Simulation summary

C [No. 227], interstitial W atom, μi = μi(pure element) for every species / r²SCAN with HSE06 band edges (remark: a lower state may be missing; not converged with the cell's size; not checked against measurements) / E_form (EF at midgap): 20.61 eV / preferred defect charge q with the electron chemical potential at mid-gap: 0.00 e
cluster of 4 copper atoms on a bare (10-10)-oriented wurtzite ZnO substrate, lowest-energy 3D or upright configuration / r²SCAN+rVV10 / shortest Cu-Cu internuclear distance in the cluster: 2.23 angstrom / distance to the nearest surface O atom: 1.85 angstrom / cluster charge by Bader (QTAIM) partitioning: 0.38 e / μ_spin(cluster), Hirshfeld: 0.0 Bohr magnetons / cluster/support interaction energy with the isolated cluster kept at its adsorbed geometry (positive for attraction): 4.85 eV
the product complex of the gas-phase ligand exchange Rh(CH2CHCH2)3 + SiH(CH3)3 → RhH(CH2CHCH2)2 + Si(CH2CHCH2)(CH3)3, singlet / ωB97X-D3(BJ) / S_rel (298 K, 1 bar, separated reactants as zero): -178.3 J/(mol K) / q_Hirshfeld (first reactant fragment): -0.03 e
diamond cubic Si [No. 227], defect pair of Se at a substitutional site and an interstitial O atom, spin-polarized, total moment 1 μB at charge state +1 and 0 μB at charge state 0 / DD-r²SCAN (remark: such values missed their lab check) / photon energy of vertical emission on electron capture at charge +1, if radiative: 0.21 eV / E_abs for electron photoemission to the conduction band from q = 0 (vertical): 0.25 eV / vertical optical emission energy, defect to valence band, charge 0 before capture: 0.90 eV / vertical photoionisation energy for hole release from charge state +1: 0.94 eV